First-principles data

CsICl4 (space group C2/c) by r2SCAN+rVV10 -> magnetic moment per atom 0.0 μB per atom
CaTiN₂ (space group P4/nmm) by r2SCAN meta-GGA -> clamped-ion dielectric permittivity ε(∞) 7.38, lowest Γ-point optical vibrational wavenumber 130 cm-1, highest phonon frequency at Γ with the non-analytical term correction 877 cm-1
RbBaLaTi3O9 (space group Cm) by at 0 K, r2SCAN -> largest linear electro-optic coefficient at constant strain 39.19 pm/V, constant-strain EO figure of merit n³r in the most favorable direction 481.5 pm/V, largest clamped electro-optic figure of merit n³r/ε with ε along the field 7.72 pm/V
BaIn₂Br₄ (space group Pmmn) by r2SCAN+rVV10 -> V/N 33 Å³/atom
Y₅In₃ (space group I4/mcm) by r2SCAN meta-GGA -> formation energy -0.6 eV per atom
Cu₂GeTe₃ (space group Imm2) by r2SCAN, from the optical spectrum -> ωp,intra 1.51 eV
Ca₂MnZnSb₂F₂ (space group P-4m2) by HSE06 hybrid DFT -> theoretical band-gap energy 1.2 eV
Bi₂Si₃O₆(BO₃)₂ (space group I2₁3) by r2SCAN meta-GGA -> magnetic moment per atom 0.0 μB per atom